Computed values

Compound	Symmetry	System	Theory	Result
CaZr4(PO4)6	R-3	at 300 K	r2SCAN meta-GGA	phonon thermal conductivity parallel to c 1.3 W m⁻¹ K⁻¹
AuSiF6	P-1	300 K	r²SCAN+rVV10	phononic part of the thermal conductivity for heat flow along the crystallographic a axis 4.7 W m⁻¹ K⁻¹; κ_ph ∥ b 3.0 W m⁻¹ K⁻¹; phonon thermal conductivity parallel to c 4.4 W m⁻¹ K⁻¹
botallackite (dicopper chloride trihydroxide)	-	300 K	r²SCAN+rVV10	phononic part of the thermal conductivity for heat flow along the crystallographic a axis 4.4 W m⁻¹ K⁻¹; κ_ph ∥ b 8.4 W m⁻¹ K⁻¹; phonon thermal conductivity parallel to c 2.0 W m⁻¹ K⁻¹
KVO2(SO4)	P212121	300 K	r2SCAN meta-GGA	phononic part of the thermal conductivity for heat flow along the crystallographic a axis 1.6 W m⁻¹ K⁻¹
K2LiVO4	C2/m	300 K	r2SCAN meta-GGA	phonon thermal conductivity 1.3 W m⁻¹ K⁻¹; lattice thermal conductivity without isotope scattering 1.3 W m⁻¹ K⁻¹; lattice thermal diffusivity (D_lat) 0.59 mm²/s; anharmonic phonon linewidth as a percentage of phonon frequency (weighted by heat capacity) 4.6
K2PdC2	P-3m1	300 K	r2SCAN meta-GGA	phonon thermal conductivity parallel to c 18 W m⁻¹ K⁻¹
MgH2Se2O8	P21/c	at 300 K	r2SCAN meta-GGA	phononic part of the thermal conductivity for heat flow along the crystallographic a axis 2.8 W m⁻¹ K⁻¹; κ_ph ∥ b 2.7 W m⁻¹ K⁻¹; phonon thermal conductivity parallel to c 1.9 W m⁻¹ K⁻¹
Bi2Ge3O9	P63/m	300 K	r2SCAN meta-GGA	phononic part of the thermal conductivity for heat flow along the crystallographic a axis 1.2 W m⁻¹ K⁻¹; κ_ph ∥ b 1.2 W m⁻¹ K⁻¹; phonon thermal conductivity parallel to c 1.1 W m⁻¹ K⁻¹